Formula & Symmetry & Case & experiment & Method & Remark & Result \\
\hline
tetragonal K2CdGeS4 & I-4, no. 82 & - & - & r²SCAN & without LO-TO splitting & highest optical phonon frequency at Γ 384 1/cm \\
monoclinic HfNiSi4 & C2/m, no. 12 & - & - & r2SCAN+rVV10 & - & V/N 15.3 Å³/atom \\
trigonal LaScNi2Sn2 & P-3m1, no. 164 & - & - & GGA-PBEsol & - & (ρλ)_ab 18.30 10⁻¹⁶ Ω m²; product of resistivity and electron mean free path along the c direction 20.36 10⁻¹⁶ Ω m²; ν (Hill average) 0.284; polycrystalline longitudinal elastic wave velocity vl 4.667 km/s; S-wave velocity of the polycrystalline material 2.561 km/s; Debye temperature from elastic constants 311.6 K \\
cubic magnesium oxide & Fm-3m, no. 225 & uniaxial [111] strain of +1% & unstrained MgO (Fm-3m): band gap = 7.7 eV (direct, optical) & r²SCAN & - & calculated energy gap 5.62 eV \\
tetragonal Sr2CuO4 & I4/mmm, no. 139 & - & - & GGA-PBEsol & without LO-TO splitting & highest optical phonon frequency at Γ 561 1/cm \\
cubic NaAg3ZrSe4 & P-43m, no. 215 & -1% isotropic strain within the (111) plane & - & r²SCAN & - & lowest zone-center optical phonon frequency (negative if imaginary) 33.38 1/cm; orientationally averaged electronic relative permittivity εr,∞ 5.255; directionally averaged long-wavelength refractive index 2.292 \\
tetragonal Pd2AuAl & P4/mmm, no. 123 & - & - & r²SCAN & - & unit-cell parameter a 2.925 Å; c 7.069 Å; density 11.99 g/cm3; mean distance to the closest neighbouring atom 2.649 Å \\
TaSnSe2 & P-6m2 & - & - & r²SCAN & - & unit-cell parameter a 3.440 Å; c 9.226 Å; density 8.037 g/cm3; mean distance to the closest neighbouring atom 2.679 Å \\
ScPdIn2 & P4/mmm & - & - & GGA-PBEsol & without LO-TO splitting & highest optical phonon frequency at Γ 197 1/cm \\
tetragonal Hf3TaRh2 & P4/mmm, no. 123 & - & - & PET-MAD-S 1.6 (machine-learned potential) & - & bulk modulus K 145 GPa \\
AuLiIn2O4 & P-6m2 & at 4 GPa & - & PET-OMat-S (machine-learned potential) & without LO-TO splitting & highest optical phonon frequency at Γ 905 1/cm \\
tetragonal DyCoSi3 & I4mm, no. 107 & - & - & HSE12s & - & magnetic moment 0.92 Bohr magnetons per atom \\